With r²SCAN+U fit to orders, we obtain for Fe2O4Ti [C2/m, monoclinic] (transition: Curie) a mean-field TC from exchange constants fitted to the energies of magnetic configurations of 73 K, a Curie-Weiss temperature from energy mapping of 63 K, a magnon bandwidth W from a fit to the energies of magnetic configurations of 20 meV and a spin wave stiffness coefficient from exchange constants fitted to spin configurations of 13 meV Å².
Calculations on BiFe11O19Zn [P63mc, hexagonal] (transition: Curie) with r²SCAN+U fit to orders yield a mean-field TC from exchange constants fitted to the energies of magnetic configurations of 812 K and a Curie-Weiss temperature from energy mapping of -777 K.
Calculations on Er2Mn2O7 [Fd-3m] (transition: Curie) with r²SCAN+U fit to orders yield a mean-field TC from exchange constants fitted to the energies of magnetic configurations of 90 K, a Curie-Weiss temperature from energy mapping of 90 K, a magnon bandwidth W from a fit to the energies of magnetic configurations of 22 meV and a spin wave stiffness coefficient from exchange constants fitted to spin configurations of 27 meV Å². As measured, it has a Curie-Weiss temperature of 37.4 K (pyrochlore).
Calculations on Br2Mn [P-3m1, trigonal] (transition: Curie) with r²SCAN+U+rVV10 fit to orders yield a mean-field TC from exchange constants fitted to the energies of magnetic configurations of 70 K, a Curie-Weiss temperature from energy mapping of -33 K, a magnon bandwidth W from a fit to the energies of magnetic configurations of 18 meV and a spin wave stiffness coefficient from exchange constants fitted to spin configurations of 10 meV Å². In experiments on Br2Mn (phase not stated), the Curie-Weiss temperature is -2 K (70 to 180 K).
Calculations on Cu2MgO4 [Fd-3m, cubic] (transition: Curie) with r²SCAN+U fit to orders yield a mean-field TC from exchange constants fitted to the energies of magnetic configurations of 339 K and a Curie-Weiss temperature from energy mapping of 337 K.